Calculations on NbPSe in Immm with r2SCAN+rVV10 yield a density of 6.43 g/cm³, an energy above competing phases of 42 meV/atom, a cohesive energy of 5.19 eV/atom and a states at Fermi level of 0.36 per eV per atom.

With r2SCAN, we obtain for MoNi14Si in P4/mmm a density of 9.11 g/cm³, an energy above competing phases of 50 meV/atom, a cohesive energy of 4.79 eV/atom and a states at Fermi level of 1.10 per eV per atom.

Calculations on Lu4Ni3Si3I in P63/mmc with r2SCAN yield a density of 8.48 g/cm³, an energy above competing phases of 27 meV/atom, a cohesive energy of 5.12 eV/atom and a states at Fermi level of 0.26 per eV per atom.

Calculations on Cs2Ni2Cu4P5 in I4/mmm with PBEsol yield a density of 5.35 g/cm³, an energy above competing phases of 44 meV/atom and a states at Fermi level of 0.46 per eV per atom.

With r2SCAN, we obtain for Cs2LuYSi2S8 in P1 a density of 3.71 g/cm³, an energy above competing phases of 0 meV/atom and a cohesive energy of 4.70 eV/atom.

Calculations on TlCu4Mg7Al4Se16 in P2 with r2SCAN yield a density of 4.25 g/cm³, an energy above competing phases of 53 meV/atom and a cohesive energy of 3.64 eV/atom.

With r2SCAN, we obtain for TlAlS2 in I-42d a density of 4.87 g/cm³, an energy above competing phases of 56 meV/atom and a cohesive energy of 3.89 eV/atom.

Calculations on Ta3S4 in P3m1 with r2SCAN+rVV10 yield a density of 9.02 g/cm³, an energy above competing phases of 130 meV/atom, a cohesive energy of 6.39 eV/atom and a states at Fermi level of 0.38 per eV per atom.